First-principles data

C22H18O2 in P-1, pressurized to 3 GPa by rVV10 (remark: doubtful) -> electron band mass 4.58 m₀
H3Li3MoO3 in R3 by DFT-PBEsol (remark: doubtful) -> electron band mass 3.68 m₀